First-principles data

SiO2 on Si0.75Ge0.25(110) strained to Si, Si dangling bond (backed by three Si, a centre of the Pb family) near the interface, 0.7 Å into the Si0.75Ge0.25 from interface 2, total charge 0, reaction: Si-H + H′2 → Si-H′ + HH′ / RPBE + transition-state theory with a kT/h prefactor (remark: one path at one site in one model; the same calculation in HSE06 missed its lab check) / base-10 logarithm of the zero-point-corrected forward rate in s⁻¹ at 125 °C -14.5 / base-10 logarithm of the zero-point-corrected forward rate in s⁻¹ at 400 °C -3.1 / base-10 logarithm of the reverse rate constant (s⁻¹) including zero-point energy at 125 °C -14.5 / base-10 logarithm of the reverse rate constant (s⁻¹) including zero-point energy at 400 °C -3.0